formula, symmetry, case, method, remark, N(E) within ~0.4 eV of E_F [states/eV per atom]
TaWS2Te2, P3m1, "antimony substituting for tellurium (site 2 of 4), 1 out of 12", optB88-vdW, "doubtful: the average over energy may be far from the value at the Fermi level itself, and can even change the other way", 0.497
La2PTe, R-3m, "neutral hydrogen interstitial, 28-atom supercell", DFT-PBEsol, -, 0.373